First-principles data

PtHgCl6 (space group C2/m), two-dimensional structure, 3 layers
functional: PET-OMat-S+D3(BJ) (machine-learned potential)
cleaving energy: 0.26 J/m2